{"compound": "molybdenum phosphide", "space_group": "P-6m2", "system": "Na diffusion via vacancies, replacing molybdenum, with a molybdenum-site vacancy as its partner", "method": "r²SCAN", "remark": "a structure wasn't relaxed in its final electronic state", "q_Bader(Na) at the transition state [e]": 0.79, "magnetic moment of Na at the transition state [Bohr magnetons]": 0, "V_rel (saddle point) [Å³]": 11.2, "minimum Na-P distance at the transition state [Å]": 2.53, "minimum Na-Mo distance at the transition state [Å]": 3.14}
{"compound": "RuSi", "space_group": "Pm-3m", "system": "Na on Si's site", "method": "r²SCAN", "q_Bader(Na) [e]": 0.75, "Na site moment, m(Na) [Bohr magnetons]": 0, "trace of the relaxation volume tensor [Å³]": 1.6, "shortest sodium-ruthenium distance [Å]": 2.63, "shortest sodium-silicon distance [Å]": 2.87}
{"compound": "Na on Pd's site in amorphous Pd80Si20", "system": "mean over sites", "method": "r²SCAN", "remark": "a learned potential made the glass", "QTAIM charge of Na [e]": 0.78, "Bader volume of Na [Å³]": 7.1, "m_Na [Bohr magnetons]": 0, "d_min(Na–X), X = any neighbouring atom [Å]": 2.67}